{"compound": "the gas-phase protolysis TiBr4 + (CH3)3CNH2 → Ti((CH3)3CNH)Br3 + HBr", "method": "ωB97X-D3(BJ)", "reaction entropy at 298 K and 1 bar [J/(mol K)]": -3.2, "zero-point contribution to the reaction enthalpy [kJ/mol]": -14.8}
{"compound": "tetragonal (P42/nmc) HfO2 with Sc on 6.25% of the cation sites and compensating vacancies on 1.56% of the O sites", "system": "clamped to the polar phase's (001) plane at -3% biaxial strain, in its own lowest orientation, one quasi-random Hf30Sc2O63 cell", "method": "r2SCAN+rVV10", "volume per cation site [Å³]": 32.06, "mean in-plane stress (positive if tensile) [GPa]": -9.8}
{"compound": "splitting of a free WH2Cl molecule into neutral WH2 and Cl fragments", "method": "r2SCAN-D4//ωB97X-D3(BJ)", "remark": "not checked against measurements", "bond dissociation energy at 0 K [eV]": 4.51}
{"compound": "amorphous SiO2 surface bearing 4.1 OH groups per nm²", "system": "reaction [C2H3O2]* + Ru(acac)3 → acac* + [C2H3O2]Ru(acac)2 (Ru(acac)3 = tris(acetylacetonato)ruthenium) at a full inhibitor layer of acetic acid (bound by AcOH + OH* → C2H3O2* + H2O; 3.4 per nm²), 1.45 nm² supercell", "method": "rev-vdW-DF2//r2SCAN+rVV10", "remark": "not checked against measurements; from a constrained structure, not a true saddle; one patch of a glass that a learned potential made; the slab has a lower form", "transition-state energy (relative to the separated reactants) [eV]": 1.36}
{"compound": "the reactant complex of the gas-phase ligand exchange Ni(CH2CHCH2)Cp + AlH3 → NiHCp + AlH2(CH2CHCH2)", "system": "singlet", "method": "ωB97X-D3(BJ)", "entropy at 298 K and 1 bar relative to the separated reactants [J/(mol K)]": -150.4, "Ni-Al distance (additional bond between the two reactants) [Å]": 2.55, "Ni-Al Mayer bond order (additional bond between the two reactants)": 0.28, "C-Al distance (additional bond between the two reactants) [Å]": 2.10, "C-Al Mayer bond order (additional bond between the two reactants)": 0.58, "total Hirshfeld charge on the first reactant's atoms [e]": 0.13}
{"compound": "AlMe3 adsorbed on fluorinated α-Al2O3(0001), with 5.1 terminal F and 5.1 bridging F per nm²", "system": "coverage 0.73 per nm², intact", "method": "HSE06-D3//r2SCAN+rVV10", "remark": "not checked against measurements; partly dissociated, with a bond stretched by over 18%; counts from the monomer, though the vapour can be largely dimers; at best metastable, as a reacted form is lower in r2SCAN+rVV10", "adsorption energy (negative if bound) [eV]": -1.70}
{"compound": "amorphous In-Ga-Zn oxide (In:Ga:Zn = 3:1:1)", "system": "O atom (bonded to 2 In and 1 Zn; 3.11 Å from the defect) at interstitial H (charge -1; as H on metal; nearest metals In at 1.9 Å, In at 2.0 Å, In at 2.7 Å, Zn at 2.9 Å and In at 3.2 Å)", "method": "HSE06 on r2SCAN geometries", "remark": "such values missed their lab check; a learned potential made the glass; usually not the lowest form at this charge; includes a lasting rearrangement of the glass", "quadrupole coupling C_Q of ¹⁷O [MHz]": 5.33}
{"compound": "amorphous Si2N2O with 1.7 NH2, 3.4 OH and 3.4 NH per nm²", "system": "reaction N-H* + MoF6 → N-MoF5* + HF, 1.18 nm² cell", "method": "HSE06-D3(BJ)//r2SCAN+rVV10", "remark": "r2SCAN+rVV10 missed its lab check on barriers; includes a surface proton's move; its edge-sharing tetrahedra may be unusually reactive; one patch of a glass that a learned potential made; the slab has a lower form", "activation barrier (from the adsorbed state) [eV]": 1.13}
{"compound": "Si", "system": "S–vacancy complex (S_Si–V_Si), charge -1, spin 1/2, about Cs symmetry, nucleus: Si with 4 Si at 2.36 to 2.38 Å, 6.24 Å from the atom with the most spin, mean of 2 alike", "method": "HSE06 hybrid DFT", "remark": "sensitive to the k-mesh; rough, as it's sensitive to the k-mesh; the isotropic part lacks core polarization", "principal ²⁹Si hyperfine value (smallest in size) [MHz]": -12.4, "principal ²⁹Si hyperfine value (middle in size) [MHz]": -12.7, "principal ²⁹Si hyperfine value (largest in size) [MHz]": -18.3}
{"compound": "NH2/H-terminated AlN(10-10) (one NH2 on each surface Al, one H on each surface N)", "system": "band of the symmetric N-C stretch of CH3 bonded to N (mixed with the rock of CH3 bonded to N; 3 modes per cell) at the reacting site after the step N-H* + Hf(NMe2)4 → N-Hf(NMe2)3* + HNMe2, cell area 0.9 nm²", "method": "r2SCAN+rVV10", "remark": "noisy force constants; the product may have lower forms", "harmonic wavenumber of the band's lowest mode [cm-1]": 960, "harmonic wavenumber of the band's highest mode [cm-1]": 990}
{"compound": "Si2H6 on mono-Cl-terminated Ge(100)-(2×1), both dimer atoms carrying one Cl each", "system": "coverage 0.78 × 10¹⁴ cm⁻², molecular state", "method": "r2SCAN+rVV10", "remark": "at best metastable, as a reacted form is lower in r2SCAN+rVV10", "shortest nonbonded distance from adsorbate Si to surface Cl [Å]": 3.64, "largest change in Si-Si bond length on adsorption [Å]": 0.005, "largest change in Si-H bond length on adsorption [Å]": -0.001}
{"compound": "LuAuIn", "space_group": "P-62m", "system": "r2SCAN structure", "method": "LAK + Boltzmann transport with a constant mean free path", "remark": "the same calculation in r2SCAN missed its lab check; so anisotropic that a polycrystal's value can lie far from the mean", "apparent carrier density from the size of the mean Hall coefficient at 295 K [×10²² cm⁻³]": 0.320, "Hall mobility at 295 K per nm of mean free path [cm²/(V s)]": 8.09}
{"compound": "bare Ru(0001) surface", "system": "reaction Ru(tmm)(CO)3 → Ru(tmm)(CO)2* + CO* (Ru(tmm)(CO)3 = tricarbonyl(trimethylenemethane)ruthenium) at a full inhibitor layer of thiophene (bound by thiophene → C4H4S*; 2.5 per nm²), less one molecule per cell,, A = 1.57 nm², P = 10 Pa", "method": "transition-state theory on r2SCAN+rVV10", "remark": "not checked against measurements; from a constrained structure, not a true saddle; the inhibitors move aside, over an unknown barrier; the top may be a constrained point on the way into the layer; with estimated vibrations", "log10 of the prefactor of the reaction from the adsorbed state in s⁻¹ (250 °C)": 12.8, "log10 of the rate constant of the reaction from the adsorbed state in s⁻¹ (250 °C)": 9.0}
{"compound": "monoclinic HfO2(010) slab contacted on both sides by TiN(001), with a surplus of 3.7 O atoms nm⁻²", "system": "Hf atom (bonded to 6 O at 1.98 to 2.40 Å; 3.4 Å into the monoclinic HfO2(010) from the electrode's outer plane) in a stack", "method": "PBEsol ΔSCF on r2SCAN geometries", "remark": "atoms' shifts narrowly missed their lab check; one small model of the interface; the oxide's binding energies are probably too high", "difference of the Hf 4f binding energy from that of gaseous HfF4 (the solid's counted from the Fermi level, and the gas's from the vacuum level) [eV]": -8.73}
{"compound": "one additional C atom incorporated in an amorphous Ru50Ta50 matrix", "system": "in one cell, at the most stable site, with nearby atoms Ru 2.10, Ta 2.14, Ta 2.15, Ru 2.17, Ta 2.17, Ta 2.21 Å away, without zero-point energy", "method": "RPBE on rescaled r2SCAN geometries", "remark": "not checked against measurements; a learned potential made the glass", "solution energy at the most stable site (per atom, from diamond) [eV]": -0.90}
{"compound": "CF3 adsorbed on Rh(211)", "method": "rev-vdW-DF2", "remark": "this method missed its lab check", "formation energy (against HF(g), CH4(g) and H2(g)) [eV]": 1.96}